DFT results

With HISS, we obtain for F_i in the interfacial region of Si4O5N2 on Si(001) (depth of 0.6 Å in amorphous Si4O5N2 from interface 2, 1 Si neighbor(s) in charge state +1, 1 Si neighbor(s) in charge state -1) (remark: one site in one model; includes a wider rearrangement of the stack; its rebonding leaves an atom further out short of a bond; the defect moves or rebonds away from this site; the same calculation in HSE06 missed its lab check) a disproportionation energy U_eff for 2 D^q → D^(q+1) + D^(q−1), q = 0 of 0.61 eV.
Calculations on Hf-site co-substituted SrHfO3 perovskite (1 In + 1 Ta, 8-f.u. cell) (minimum-energy configuration among those sampled, fully optimized, P-1 symmetry, a ≤ b ≤ c in pseudocubic notation) with PBEsol (remark: the same calculation in PBEsol on the r2SCAN+rVV10 structure missed its lab check) yield an ε∞,aa of 4.46, an ε∞ along b of 4.49 and a clamped-ion dielectric constant in the c direction of 4.47.
Calculations on a surface Rh atom (bonded to 9 Rh, and to C of the adsorbate; 0.1 Å above the adsorbate-free surface's top heavy atom; one of 3 alike) beside the adsorbed product of the step NMe2* → NMe* + CH3* (earlier: NMe2 is adsorbed alone) on adsorbate-free Rh(111) (surface coverage 1.01 nm⁻²) with RPBE ΔSCF on r2SCAN+rVV10 geometries (remark: its lab check passed, but had no case like this; the product may have lower forms) yield a Rh 3d5/2 BE (vs. EF, one-point calibration to experiment) of 306.95 eV and a XPS chemical shift of Rh 3d5/2 from the substrate component of -0.27 eV.
With r²SCAN, we obtain for an H atom (of a hydroxyl; nearest O at 0.978 and 1.79 Å; its O has Zn at 2.14 Å (which has 5 O), In at 2.18 Å (5 O), In at 2.36 Å (6 O), In at 2.50 Å (6 O)) at interstitial H (charge +1; as a hydroxyl; nearest metals In at 2.3 Å, In at 2.5 Å, In at 2.6 Å, Zn at 2.7 Å and In at 2.8 Å) in amorphous In-Ga-Zn oxide (In:Ga:Zn = 3:2:1) (remark: such values missed their lab check, which had only other elements; a learned potential made the glass) a ²H quadrupole coupling C_Q (eQV_zz/h) of 0.247 MHz and a η (EFG) of 0.07.
With r2SCAN ΔSCF, we obtain for an O atom (of a hydroxyl; neighbours Zn at 1.98 Å (which has 4 O), Zn at 2.10 Å (3 O), In at 2.44 Å (5 O); H at 0.976 Å; 0.98 Å from the defect) at two interstitial H from a split H2 (charge 0; as one H on metal and a hydroxyl; the metals nearest to either H are In at 1.7 Å, Zn at 2.4 Å, Zn at 2.4 Å, In at 2.8 Å and Zn at 3.4 Å) in low-density a-InGaZnO4 model with ρ = 4.75 g·cm⁻³ (remark: a learned potential made the glass; the structure isn't a minimum in HSE06) a ΔBE(O 1s) relative to the O mean in the defect-free film of 1.75 eV.
Calculations on a shorted capacitor of monoclinic (P21/c) HfO2 (001) between RuAl(110) electrodes (8 cation planes thick, clamped to the polar phase's lattice, twofold axis a along the polar phase's long axis, CsCl-type RuAl strained to fit the film, abrupt single-domain model) with LDA on r2SCAN+rVV10 geometries (remark: the same calculation in HSE06 missed its lab check) yield a two-interface average electron barrier Φe of 1.20 eV and a mean VBO of the two electrode interfaces (EF − EV) of 2.78 eV.
Calculations on the reaction O-H* + SnMe(NMe2)3 → O-SnMe(NMe2)2* + HNMe2 (first ligand exchange) on hydroxylated α-Al2O3(0001), with 15.3 bridging OH per nm² (1.37 nm² cell) with r2SCAN+rVV10 yield a TS bond length of the new H-N bond of 1.22 Å, a TS bond length of the new Sn-O bond of 2.25 Å, a saddle-point distance R(O···H) of the bond broken in the reaction of 1.27 Å, a saddle-point distance R(Sn···N) of the bond broken in the reaction of 2.20 Å and an imaginary wavenumber of the transition state (lower limit) of 292 cm^-1.
With rev-vdW-DF2, we obtain for the CH3CHC* → CH2CHC* + H* step on the (001) face of Al/Cu-terminated η2-CuAl, indexed with b < c < a (remark: the barrier may be too low, as DFT didn't follow the whole path) a C-H bond length in the transition state (breaking bond) of 1.98 Å, a modulus of the imaginary harmonic frequency of the transition structure on a rigid slab of 222 cm^-1, a net atomic Bader charges summed over the adsorbate in the transition state of -1.88 e and a ΔZPE‡ (forward) of -0.15 eV.
Calculations on a silver-for-magnesium substitution in cubic MgO (space group Fm-3m) (charge 0, spin 1/2, about D4h symmetry, nucleus: Mg with 6 O at 2.09 to 2.13 Å, 2.99 Å from the atom with the most spin, mean of 8 alike) with DD-PBE0 on HSE06 geometries (remark: the isotropic part lacks core polarization) yield a ²⁵Mg Fermi contact term a_iso of 0.61 MHz and a b(²⁵Mg) = (A∥ − a)/2 of -0.10 MHz.
With LAK on r2SCAN geometries, we obtain for a Zn atom (bonded to 4 O; 3.97 Å from the defect) at an O vacancy (charge 0; the missing O was bonded to 4 Zn; nearest metals Zn at 1.6 Å, Zn at 1.8 Å, Zn at 1.8 Å, Zn at 2.2 Å and Zn at 2.7 Å) in amorphous oxide of In and Zn in the atomic ratio 1:5 (remark: such values missed their lab check; a learned potential made the glass; it may ionize in a larger cell) a ⁶⁷Zn quadrupolar coupling constant C_Q of -20.0 MHz.
With rev-vdW-DF2, we obtain for adsorbed C2H6 → adsorbed C2H5 + adsorbed H on θ-CuAl2(101) with Al/Cu termination (remark: this method missed its lab check) an energy barrier for the surface reaction from the adsorbed initial state of 1.56 eV and an apparent activation energy relative to the gas-phase reactant of 1.36 eV.
Calculations on an O atom (neighbours Ga at 1.87 Å (which has 4 O), In at 2.08 Å (5 O), In at 2.19 Å (6 O); 3.76 Å from the defect) at an O vacancy (charge 0; the missing O was bonded to 2 In, 1 Ga and 1 Zn; nearest metals Zn at 1.5 Å, Ga at 1.6 Å, In at 2.7 Å, In at 2.7 Å and Zn at 3.2 Å) in amorphous In-Ga-Zn-O (In:Ga:Zn = 2:1:2) with r2SCAN ΔSCF (remark: not checked against measurements; a learned potential made the glass) yield a ΔBE(O 1s) relative to the O mean in the defect-free film of 0.02 eV.